Formula & Symmetry & Theory & Formation enthalpy [eV atom⁻¹] \\
\hline
ordered Hf0.5Zr0.5NbO4 & #21 & r2SCAN & -3.22 \\
stannite-type FeCu2GeS4 & - & SevenNet-0 (machine-learned potential) & -0.35 \\